Calculated properties

Task: estimate the LAK on r2SCAN geometries result for an O atom (bonded to 3 In and 1 Ga at 1.89 to 2.46 Å) in a-In-Ga-O (cation ratio In:Ga = 2:1) (pristine, quenched model 4) (remark: such values missed their lab check; a learned potential made the glass).
Answer: ¹⁷O NMR quadrupolar coupling parameter C_Q 2.75 MHz

Q: What does HSE06 on r2SCAN geometries give for an O atom (bonded to 1 In and 3 Zn; 3.76 Å from the defect) at an O vacancy (charge 0; the missing O was bonded to 1 In and 3 Zn; nearest metals Zn at 1.7 Å, Zn at 1.9 Å, Zn at 2.0 Å, In at 2.6 Å and Zn at 3.1 Å) in a-In-Zn-O (cation ratio In:Zn = 1:5) (remark: such values missed their lab check; a learned potential made the glass; it may ionize in a larger cell)?
A: The ¹⁷O NMR quadrupolar coupling parameter C_Q is -1.18 MHz.

Q: What does HSE06 on r2SCAN geometries give for an O atom (of a hydroxyl; neighbours In at 2.18 Å (which has 6 O), In at 2.20 Å (6 O), In at 2.24 Å (6 O); H at 1.022 Å; 1.02 Å from the defect) at interstitial H (charge +1; as a hydroxyl; nearest metals In at 2.4 Å, In at 2.4 Å, In at 2.8 Å, In at 2.9 Å and In at 2.9 Å) in a-In-Ga-O (cation ratio In:Ga = 3:1) (remark: such values missed their lab check; a learned potential made the glass; the sign means little, as η is near 1)?
A: The ¹⁷O NMR quadrupolar coupling parameter C_Q is -3.56 MHz and the electric field gradient asymmetry parameter is 0.93.

Q: What does LAK on r2SCAN geometries give for an O atom (bonded to 2 Ga and 1 Zn at 1.83 to 1.99 Å) in non-crystalline In–Ga–Zn oxide with [In]:[Ga]:[Zn] = 1:4:1 (pristine, quenched model 6) (remark: such values missed their lab check; a learned potential made the glass)?
A: The ¹⁷O NMR quadrupolar coupling parameter C_Q is 5.29 MHz.

Task: estimate the r2SCAN with semicore states result for an O atom (bonded to 2 In and 2 Zn at 2.02 to 2.16 Å) in amorphous In-Zn oxide (In:Zn = 5:1) (defect-free, quenched sample 7) (remark: such values missed their lab check; a learned potential made the glass).
Answer: ¹⁷O NMR quadrupolar coupling parameter C_Q 4.32 MHz

Q: What does LAK on r2SCAN geometries give for an O atom (bonded to 4 Zn at 1.86 to 2.08 Å) in amorphous Ga-Zn oxide (Ga:Zn = 1:5) (defect-free, quenched sample 4) (remark: such values missed their lab check; a learned potential made the glass)?
A: The ¹⁷O NMR quadrupolar coupling parameter C_Q is 2.61 MHz.

Task: estimate the LAK on r2SCAN geometries result for an O atom (bonded to 1 Ga and 2 Zn; 3.61 Å from the defect) at an O vacancy holding one H (charge +1; as H on metal; the missing O was bonded to 2 In and 2 Zn; nearest metals Zn at 1.9 Å, In at 2.0 Å, Zn at 2.3 Å, In at 2.4 Å and Ga at 3.4 Å) in a-InGaZnO$_4$ obtained at a quenching rate of 3 K ps⁻¹ (remark: such values missed their lab check; a learned potential made the glass).
Answer: ¹⁷O NMR quadrupolar coupling parameter C_Q 4.82 MHz

Q: What does LAK on r2SCAN geometries give for an O atom (bonded to 2 Ga and 1 Zn at 1.84 to 1.98 Å) in amorphous Ga-Zn oxide (Ga:Zn = 1:2) (defect-free, quenched sample 7) (remark: such values missed their lab check; a learned potential made the glass)?
A: The ¹⁷O NMR quadrupolar coupling parameter C_Q is 4.25 MHz.